DFT results

## Ta-Mo compound Ta<sub>4</sub>Mo<sub>3</sub> in #139
DFT-PBEsol results
density of states within about 0.4 eV of the Fermi level: 0.850 states/eV per atom